Computed values

Calculations on Hg₂MgBe₂Se₃Te₂ in Cm with PET-OMat-S (machine-learned potential) yield a bulk modulus of 45 GPa.
With DFT-PBEsol, we obtain for Ba₄SnP in P4/mmm a bulk modulus of 26 GPa.
Calculations on SrSn₂Ge₂ in P3̄m1 with PET-MAD-S 1.6 (machine-learned potential) yield a bulk modulus of 41 GPa.
Calculations on CdHg₂S₃ in Cmc2₁ with Stillinger-Weber (force field) yield a bulk modulus of 66 GPa.
With DFT (r2SCAN), we obtain for Sr2CaRuO6 in Fm-3m (remark: not the ground state) a bulk modulus of 127 GPa.
With MACE-MPA-0 (machine-learned potential), we obtain for Ag3SiTe4 in Pmn21 a bulk modulus of 34 GPa.
With DFT-PBEsol, we obtain for TaMo₅ in C2/m a bulk modulus of 271 GPa.
With DFT (LDA), we obtain for HfH2S2 in C2/m a bulk modulus of 27 GPa.